DFT results

| formula | space group | case | theory | remark | result |
|---|---|---|---|---|---|
| copper dialuminide | I4/mcm | C16-type structure, fully relaxed shear deformation in the (110)[001] system | PBEsol | past the first instability in r2SCAN | τ_true at shear strain γ = 24.5% 7.89 GPa; τ_true at shear strain γ = 25.4% 7.94 GPa; τ_true at shear strain γ = 26.2% 8.00 GPa; τ_true at shear strain γ = 28% 8.27 GPa; τ_true at shear strain γ = 31.5% 8.96 GPa; τ_true at shear strain γ = 35% 9.43 GPa |
| indium arsenide | F-43m | under (001)[100] shear, all other stress components relaxed | r²SCAN | - | τ_true at shear strain γ = 1.4% 0.53 GPa; τ_true at shear strain γ = 3.5% 1.35 GPa; τ_true at shear strain γ = 7% 2.68 GPa; τ_true at shear strain γ = 10.5% 3.99 GPa; τ_true at shear strain γ = 14% 5.24 GPa; τ_true at shear strain γ = 17.5% 6.40 GPa |
| germanium telluride | R3m | polar rhombohedral phase, (01-1-1)[10-11] shear, remaining stresses relaxed | RPBE | - | τ_true at shear strain γ = 1.4% 0.23 GPa; τ_true at shear strain γ = 2.4% 0.42 GPa; τ_true at shear strain γ = 3% 0.51 GPa; τ_true at shear strain γ = 3.5% 0.62 GPa; τ_true at shear strain γ = 4.4% 0.67 GPa; τ_true at shear strain γ = 4.8% 0.72 GPa |
| boron nitride | P63/mmc | layered hexagonal structure, (10-10)[-12-10] shear, other stresses relaxed | rev-vdW-DF2 | past the first instability in r2SCAN+rVV10 | τ_true at shear strain γ = 24.5% 73.5 GPa; τ_true at shear strain γ = 28% 80.6 GPa; τ_true at shear strain γ = 31.5% 86.0 GPa; τ_true at shear strain γ = 35% 89.3 GPa; τ_true at shear strain γ = 38.5% 90.4 GPa; τ_true at shear strain γ = 42% 88.9 GPa |
| Ge | Fd-3m | ordered alloy with Be on 1 of 16 Ge sites, neutral Ge15Be cell of symmetry F-43m, in shear on (111) along [11-2], other stresses relaxed | RPBE | - | τ_true at shear strain γ = 21% 4.46 GPa; τ_true at shear strain γ = 24.5% 4.80 GPa; τ_true at shear strain γ = 28% 4.97 GPa; τ_true at shear strain γ = 31.5% 5.00 GPa; τ_true at shear strain γ = 35% 4.97 GPa; τ_true at shear strain γ = 38.5% 4.80 GPa |
| scandium nitride | Fm-3m | under (111)[11-2] shear, all other stress components relaxed | RPBE | past the first instability in r2SCAN | τ_true at shear strain γ = 31.5% 33.5 GPa; τ_true at shear strain γ = 35% 34.6 GPa; τ_true at shear strain γ = 38.5% 35.1 GPa; τ_true at shear strain γ = 42% 35.4 GPa; τ_true at shear strain γ = 45.5% 35.0 GPa; τ_true at shear strain γ = 49% 34.3 GPa |
| trimolybdenum silicide | Pm-3n | Cr3Si prototype, fully relaxed shear in the (001)[010] slip system | r²SCAN | past the first instability in r2SCAN | τ_true at shear strain γ = 31.5% 23.8 GPa; τ_true at shear strain γ = 35% 24.1 GPa; τ_true at shear strain γ = 38.5% 23.8 GPa; τ_true at shear strain γ = 42% 22.8 GPa |
| zirconium | P63/mmc | under (0001)[2-1-10] shear, all other stress components relaxed | r²SCAN | - | τ_true at shear strain γ = 17.5% 3.69 GPa; τ_true at shear strain γ = 19.2% 3.59 GPa; τ_true at shear strain γ = 21% 3.37 GPa |
| strontium fluoride | Fm-3m | cubic fluorite, shear plane (001), shear direction [100], all other σ_ij = 0 | PBEsol | past the first instability in r2SCAN | τ_true at shear strain γ = 28% 8.25 GPa; τ_true at shear strain γ = 31.5% 8.86 GPa; τ_true at shear strain γ = 35% 9.29 GPa; τ_true at shear strain γ = 38.5% 9.52 GPa; τ_true at shear strain γ = 42% 9.52 GPa; τ_true at shear strain γ = 45.5% 9.34 GPa |
| niobium disilicide | P6222 | C40-type structure, fully relaxed shear deformation in the (11-20)[0001] system | RPBE | - | τ_true at shear strain γ = 1.4% 1.83 GPa; τ_true at shear strain γ = 3.5% 4.56 GPa; τ_true at shear strain γ = 7% 8.99 GPa; τ_true at shear strain γ = 10.5% 13.2 GPa; τ_true at shear strain γ = 14% 16.8 GPa; τ_true at shear strain γ = 17.5% 19.7 GPa |
| Ru | Fm-3m | in shear on (111) along [11-2], other stresses relaxed | r²SCAN | past the first instability in r2SCAN | τ_true at shear strain γ = 10.5% 15.6 GPa; τ_true at shear strain γ = 14% 19.8 GPa; τ_true at shear strain γ = 17.5% 22.7 GPa; τ_true at shear strain γ = 21% 23.9 GPa; τ_true at shear strain γ = 24.5% 23.1 GPa |
| gallium oxide | R-3c | corundum structure, (0001)[2-1-10] shear, all other stress components relaxed | r²SCAN | - | τ_true at shear strain γ = 15.1% 9.81 GPa; τ_true at shear strain γ = 15.8% 9.74 GPa; τ_true at shear strain γ = 16.2% 9.61 GPa; τ_true at shear strain γ = 16.6% 9.22 GPa; τ_true at shear strain γ = 17.5% 3.16 GPa |
| cobalt aluminide | Pm-3m | under (123)[11-1] shear, all other stress components relaxed | r²SCAN | run without spin, though a magnetic state lies lower at the highest stress | τ_true at shear strain γ = 21% 20.1 GPa; τ_true at shear strain γ = 24.5% 20.5 GPa; τ_true at shear strain γ = 26.2% 20.3 GPa; τ_true at shear strain γ = 28% 19.6 GPa |
| InN | P63mc | wurtzite structure, in shear on (0001) along [1-100], other stresses relaxed | RPBE | - | τ_true at shear strain γ = 1.4% 0.65 GPa; τ_true at shear strain γ = 3.5% 1.63 GPa; τ_true at shear strain γ = 7% 3.20 GPa; τ_true at shear strain γ = 10.5% 4.66 GPa; τ_true at shear strain γ = 14% 5.98 GPa; τ_true at shear strain γ = 17.5% 7.12 GPa |
| Fe | Im-3m | in shear on (123) along [11-1], other stresses relaxed | r²SCAN | functionals differ widely for this metal | τ_true at shear strain γ = 19.2% 7.55 GPa; τ_true at shear strain γ = 21% 6.56 GPa |
| gallium arsenide | F-43m | ordered Mn-for-Ga substitution (1 per 8 Ga sites), cell formula Ga7MnAs8, SG F-43m, charge 0, shear plane (111), shear direction [11-2], other σ_ij = 0 | r²SCAN | - | τ_true at shear strain γ = 1.4% 0.41 GPa; τ_true at shear strain γ = 3.5% 0.96 GPa; τ_true at shear strain γ = 7% 1.80 GPa; τ_true at shear strain γ = 10.5% 2.56 GPa; τ_true at shear strain γ = 14% 3.27 GPa; τ_true at shear strain γ = 17.5% 3.89 GPa |
| hafnium oxide | Pca21 | polar orthorhombic structure with a > c > b, (110) plane sheared in the [001] direction, all other stresses relaxed to zero | PBEsol | - | τ_true at shear strain γ = 9.6% 7.54 GPa; τ_true at shear strain γ = 10.1% 7.51 GPa |
| cadmium sulfide | F-43m | under (111)[11-2] shear, all other stress components relaxed | PBEsol | - | τ_true at shear strain γ = 42% 2.23 GPa; τ_true at shear strain γ = 45.5% 2.21 GPa; τ_true at shear strain γ = 49% 1.93 GPa |
| RuSi | Pm-3m | in shear on (123) along [-1-11], other stresses relaxed | r²SCAN | - | τ_true at shear strain γ = 1.4% 1.79 GPa; τ_true at shear strain γ = 3.5% 4.70 GPa; τ_true at shear strain γ = 7% 9.97 GPa; τ_true at shear strain γ = 10.5% 14.7 GPa; τ_true at shear strain γ = 14% 17.5 GPa |
| nickel monoaluminide | Pm-3m | under (110)[1-10] shear, all other stress components relaxed | RPBE | - | τ_true at shear strain γ = 42% 13.6 GPa; τ_true at shear strain γ = 45.5% 15.5 GPa |
| MgF2 | P42/mnm | rutile-type structure, in shear on (010) along [001], other stresses relaxed | PBEsol | - | τ_true at shear strain γ = 21% 9.63 GPa; τ_true at shear strain γ = 24.5% 10.7 GPa; τ_true at shear strain γ = 28% 11.6 GPa; τ_true at shear strain γ = 31.5% 12.3 GPa; τ_true at shear strain γ = 35% 12.6 GPa; τ_true at shear strain γ = 36.8% 12.7 GPa |
| CoSi2 | Fm-3m | fluorite-type structure, in shear on (110) along [001], other stresses relaxed | r²SCAN | - | τ_true at shear strain γ = 1.4% 1.41 GPa; τ_true at shear strain γ = 3.5% 3.51 GPa; τ_true at shear strain γ = 7% 6.47 GPa; τ_true at shear strain γ = 10.5% 8.46 GPa |
| boron arsenide | F-43m | relaxed (111)[11-2] shear, constant hydrostatic P = 4 GPa, stress and strain measured from the pressurized state | r²SCAN | - | τ_true at shear strain γ = 42% 21.5 GPa; τ_true at shear strain γ = 45.5% 21.5 GPa; τ_true at shear strain γ = 49% 21.6 GPa; τ_true at shear strain γ = 52.5% 21.4 GPa; τ_true at shear strain γ = 56% 21.1 GPa |
| disilicon dinitride oxide | Cmc21 | sinoite, c < b < a, (001) plane sheared along [110], other stress components allowed to relax | RPBE | - | τ_true at shear strain γ = 1.4% 1.00 GPa; τ_true at shear strain γ = 3.5% 2.48 GPa; τ_true at shear strain γ = 7% 4.95 GPa; τ_true at shear strain γ = 10.5% 7.38 GPa; τ_true at shear strain γ = 14% 9.74 GPa; τ_true at shear strain γ = 17.5% 12.0 GPa |
| platinum dialuminide | Fm-3m | fluorite-type, (001)[110] shear at a fixed pressure of 4 GPa, other stresses relaxed, stresses and strains counted from the 4 GPa hydrostatic state | RPBE | - | τ_true at shear strain γ = 1.4% 0.63 GPa; τ_true at shear strain γ = 3.5% 1.48 GPa; τ_true at shear strain γ = 7% 3.00 GPa |
| tantalum trialuminide | I4/mmm | D0₂₂, (110)[1-11] shear, other stress components relaxed | PBEsol | - | τ_true at shear strain γ = 1.4% 1.38 GPa; τ_true at shear strain γ = 3.5% 3.43 GPa; τ_true at shear strain γ = 7% 6.68 GPa; τ_true at shear strain γ = 10.5% 9.54 GPa; τ_true at shear strain γ = 14% 11.7 GPa; τ_true at shear strain γ = 17.5% 13.1 GPa |
| ZnCu | Pm-3m | under (110)[1-11] shear, all other stress components relaxed | r²SCAN | so low a stress is rough, and there may be a later peak | τ_true at shear strain γ = 1.4% 0.17 GPa; τ_true at shear strain γ = 3.5% 0.55 GPa; τ_true at shear strain γ = 4.4% 0.65 GPa; τ_true at shear strain γ = 5.2% 0.70 GPa; τ_true at shear strain γ = 5.7% 0.68 GPa; τ_true at shear strain γ = 6.1% 0.65 GPa |
| NbN | Fm-3m | under a constant hydrostatic tension of 2 GPa, in shear on (110) along [1-10], other stresses relaxed, stress and strain counted from the hydrostatic state | PBEsol | in r2SCAN the structure is unstable, or nearly so, even before it's strained | τ_true at shear strain γ = 21% 26.0 GPa; τ_true at shear strain γ = 24.5% 23.9 GPa |
| diplatinum silicide | I4/mmm | under (011)[100] shear, all other stress components relaxed | r²SCAN | - | τ_true at shear strain γ = 1.4% 1.53 GPa; τ_true at shear strain γ = 3.5% 3.82 GPa; τ_true at shear strain γ = 5.2% 5.74 GPa; τ_true at shear strain γ = 6.1% 6.70 GPa; τ_true at shear strain γ = 7% 7.66 GPa; τ_true at shear strain γ = 7.9% 8.53 GPa |
| tantalum disilicide | P6222 | C40-type structure, fully relaxed shear deformation in the (11-20)[0001] system | RPBE | - | τ_true at shear strain γ = 1.4% 1.86 GPa; τ_true at shear strain γ = 3.5% 4.62 GPa; τ_true at shear strain γ = 7% 9.09 GPa; τ_true at shear strain γ = 10.5% 13.2 GPa; τ_true at shear strain γ = 14% 16.7 GPa; τ_true at shear strain γ = 17.5% 19.3 GPa |
| antimony telluride | R-3m | tetradymite structure, (0001) shear plane, [1-100] shear direction, other stress components relaxed | optB88-vdW | - | τ_true at shear strain γ = 7% 0.52 GPa |
| zirconium trialuminide | I4/mmm | D0₂₃, sheared on (010) toward [100] under pure shear stress, all other stresses relaxed | PBEsol | - | τ_true at shear strain γ = 21% 16.5 GPa; τ_true at shear strain γ = 24.5% 17.2 GPa; τ_true at shear strain γ = 28% 17.1 GPa; τ_true at shear strain γ = 31.5% 15.6 GPa |